DFT-r2SCAN predicts that the (001) surface of TaNb2C3 (I4/mmm) (13.5 Å film) has a N(E) within ~0.2 eV of EF of 0.307 states/eV per atom.

PET-OMat-S (machine-learned potential) predicts that the Mg_Hg defect in HgAc4LiGe2 (R-3m) (1 out of 4) has a substitutional energy of 0.97 eV.

DFT-PBEsol gives the (010) surface of Ta2O5 (Cmmm) (13.0 Å film) an ionization potential of 5.64 eV.

DFT (LDA) predicts that ZrCo2Si2 (1 0 0) (I4/mmm) (t_film = 7.4 Å) has a N(E) within ~0.2 eV of EF of 0.987 states/eV per atom.

DFT-PBEsol gives the neutral V_Ta defect in NbTaC2 (P4/mmm) (supercell size: 32 atoms) a N(E) within ~0.4 eV of EF of 0.322 states/eV per atom.

DFT-PBE gives NiCoCs2Cl6 (P-3m1) a magnetic moment per atom of 0.50 μB per atom.

DFT-PBE predicts that Na3Cl2Br (11-20) (P-6m2) (t_film = 4.0 Å) has an ionization potential of 6.99 eV.

DFT-PBEsol gives GaAlIn2Sc2N6 (Cm) a mass per unit volume of 5.168 g/cm^3, a ⟨dNN⟩ of 2.011 Å, a lattice parameter a of 17.83 Å, a lattice parameter b of 3.388 Å, a cell length c of 5.323 Å and an angle β between the conventional lattice vectors a and c of 90.22 degrees.